## LaHfNi<sub>2</sub> [Amm2]
optB86b-vdW results
remark: doubtful: it includes the strain energy of another functional's geometry
formation energy: -0.3 eV per atom

## Al<sub>4</sub>S<sub>4</sub>TeSe [Cm]
r²SCAN+D3(BJ) results
volume: 23 Å³ per atom

## AlClIBr [P1]
HSE06+D3(BJ) results
volume: 28 Å³ per atom

## ZrSn<sub>2</sub>S<sub>5</sub>Se [P3m1]
r²SCAN+D3(BJ) results
remark: without LO-TO splitting
highest zone-center phonon frequency: 358 cm⁻¹